Calculated properties

HSE06+SOC run on ZnO/Mg₀.₀₆₂₅Cd₀.₁₈₇₅Zn₀.₇₅O heterojunction, coherently strained to (101̄0)-oriented ZnO finished: conduction band offset (Mg₀.₀₆₂₅Cd₀.₁₈₇₅Zn₀.₇₅O relative to ZnO) = -0.302 eV, calculated bandgap of ZnO = 2.47 eV, calculated bandgap of Mg₀.₀₆₂₅Cd₀.₁₈₇₅Zn₀.₇₅O = 2.18 eV
HSE06+SOC run on AlAs₀.₀₆₂₅P₀.₃₇₅Sb₀.₅₆₂₅/InP heterojunction, coherently strained to (001)-oriented In₀.₅Al₀.₅As finished: conduction band offset (InP relative to AlAs₀.₀₆₂₅P₀.₃₇₅Sb₀.₅₆₂₅) = -0.430 eV, valence band offset (AlAs₀.₀₆₂₅P₀.₃₇₅Sb₀.₅₆₂₅ relative to InP) = 0.408 eV, calculated bandgap of AlAs₀.₀₆₂₅P₀.₃₇₅Sb₀.₅₆₂₅ = 1.41 eV, calculated bandgap of InP = 1.39 eV
HSE06+SOC run on GaAs/In₀.₁₂₅Ga₀.₈₇₅As₀.₃₁₂₅P₀.₆₈₇₅ heterojunction, coherently strained to (001)-oriented GaAs finished: conduction band offset (In₀.₁₂₅Ga₀.₈₇₅As₀.₃₁₂₅P₀.₆₈₇₅ relative to GaAs) = 0.245 eV, valence band offset (GaAs relative to In₀.₁₂₅Ga₀.₈₇₅As₀.₃₁₂₅P₀.₆₈₇₅) = 0.218 eV, calculated bandgap of GaAs = 1.30 eV, calculated bandgap of In₀.₁₂₅Ga₀.₈₇₅As₀.₃₁₂₅P₀.₆₈₇₅ = 1.77 eV
HSE06+SOC run on In₀.₂₅Al₀.₃₁₂₅Ga₀.₄₃₇₅N/GaN heterojunction, coherently strained to (101̄0)-oriented GaN finished: conduction band offset (GaN relative to In₀.₂₅Al₀.₃₁₂₅Ga₀.₄₃₇₅N) = 0.283 eV, calculated bandgap of In₀.₂₅Al₀.₃₁₂₅Ga₀.₄₃₇₅N = 3.01 eV, calculated bandgap of GaN = 3.22 eV